Computed values

At the SevenNet-l3i5 (machine-learned potential) level, AlZnY₂ (#123) shows an incompressibility of 64 GPa.
According to DFT (PBEsol), MnPdNi4 (P4mm) has an incompressibility of 179 GPa.
According to PET-OMAD-S (machine-learned potential), Pb₂Cs₂IBr₅ (#8) has an incompressibility of 16 GPa.
According to MACE-MPA-0 (machine-learned potential), Ta3W2Mo (P4/mmm) has an incompressibility of 288 GPa.
According to PET-OMAD-S+D3(BJ) (machine-learned potential), In₅AgSe₈ (#111) has an incompressibility of 38 GPa.
At the Stillinger-Weber (force field) level, Zn₃Cd₃Te₂S₂Se₂ (#8) shows an incompressibility of 64 GPa.
At the PET-OMAD-S (machine-learned potential) level, Ta₄Ti₃HfSi₄ (#38) shows an incompressibility of 156 GPa.
According to PET-OMat-S (machine-learned potential), GaAg₂S₃ (#9) has an incompressibility of 58 GPa.
At the r2SCAN meta-GGA level, Al₄PtNi₇ (#6) shows an incompressibility of 195 GPa.
At the PET-OMAD-S (machine-learned potential) level, Al2B4SbPAs4 (Cm) shows an incompressibility of 100 GPa.
According to PET-OMat-S (machine-learned potential), AuCa₆Sb₂ (#189) has an incompressibility of 36 GPa.
According to PET-OMat-S (machine-learned potential), HfSb (#198) has an incompressibility of 107 GPa.
According to SOGGA, Lu4SeS3 (Pm-3m) has an incompressibility of 111 GPa.
According to vdW-DF-C09, SrCaSCl2 (P2/m) has an incompressibility of 29 GPa.
At the vdW-DF level, cubic perovskite rubidium calcium hydride shows an incompressibility of 23 GPa.
According to SevenNet-l3i5 (machine-learned potential), La₄PSe₂S (#139) has an incompressibility of 71 GPa.